Computed values

- Mg2NbZn3 (No. 123): GGA-PBEsol bulk modulus B 82 GPa
- La3SbTe2 (No. 71): OFR2 (remark: doubtful: it includes the strain energy of another functional's geometry) formation enthalpy -1.67 eV atom⁻¹
- NbTa5Te6 (No. 189): GGA-PBEsol average DOS within approximately ±0.4 eV of the Fermi level 0.708 states/eV per atom, VRH shear modulus G 64.83 GPa, Hill-averaged Young's modulus 168.5 GPa, highest Γ-point phonon frequency of the simulation cell 221.6 1/cm, ΔE_mix vs. P-6m2 NbTe and P-6m2 TaTe -3.163 meV atom⁻¹, polycrystalline Poisson's ratio ν (Hill average) 0.300
- HgHBr (P1): r²SCAN average volume per atom 28.1 Å^3/atom
- Cu2Ga2S3Te (No. 156): rVV10 average volume per atom 21.9 Å^3/atom
- SnTeTl2 (No. 122): DFT-LDA minimum optical phonon frequency ω_min at the Γ point (imaginary modes negative) 18.90 1/cm
- KNaSe (No. 129): GGA-PBEsol formation enthalpy -0.89 eV atom⁻¹
- HgS2TeZn2 (No. 44): HSE calculated band gap E_g 0.87 eV
- HfO8Si3 (No. 12): GGA-PBEsol average volume per atom 8.9 Å^3/atom
- S8TaV2W (No. 25), +2.4% biaxial strain in the (010) plane, other dimensions held: r2SCAN+D3(BJ) average DOS within approximately ±0.4 eV of the Fermi level 0.279 states/eV per atom, spin polarization near the Fermi level -29.16 %, largest on-site spin moment 1.340 Bohr magnetons, strain energy per atom 15.93 meV atom⁻¹, average in-plane stress (σ_xx + σ_yy)/2 (tensile > 0) 5.619 GPa
- B2Co2MnNi (No. 42): AM05 average DOS within approximately ±0.4 eV of the Fermi level 0.855 states/eV per atom, spin polarization near the Fermi level -33.34 %, largest on-site spin moment 2.614 Bohr magnetons
- BrClILi3 (No. 9): r²SCAN (remark: without LO-TO splitting) highest optical phonon frequency at Γ 365 1/cm
- Ag10AuPt (No. 69), +1.5% biaxial strain in the (100) plane: r2SCAN+SOC average DOS within approximately ±0.4 eV of the Fermi level 0.277 states/eV per atom
- IO6Sr2Tl (No. 146): GW (G0W0 from PBE) calculated band gap E_g 4.13 eV
- SrNb2Au2 (I4/mmm): HSE (remark: doubtful: the cell is unstable against strain in DFT) elastic stiffness c11 87.11 GPa, elastic stiffness c12 122.8 GPa, elastic stiffness c13 74.13 GPa, elastic stiffness c33 148.5 GPa, elastic stiffness c44 41.13 GPa
- BInN4Sc2 (No. 6): SOGGA formation enthalpy -0.88 eV atom⁻¹